Calculated properties

Ir in Fm-3m, adsorbed atomic F on the (111) surface, unreconstructed, with the B step (close-packed, with a triangular microfacet), on the vicinal (332) surface with terraces 12.5 Å wide, one F per 8.1 Å of step
functional: RPBE on rescaled PBEsol geometries
remark: the same calculation in r2SCAN+rVV10 missed its lab check
terrace-to-step segregation energy (lowest-energy site on each, positive for enrichment at steps): 0.54 eV
ΔE_step per unit step length (F, terrace → step): -66 meV/Å
log₁₀ of the step/terrace Boltzmann population ratio per site at 25 °C (lowest-energy site of each, dilute limit): 9.2
log₁₀ of the step/terrace Boltzmann population ratio per site at 200 °C (lowest-energy site of each, dilute limit): 5.8
log₁₀ of the step/terrace Boltzmann population ratio per site at 400 °C (lowest-energy site of each, dilute limit): 4.1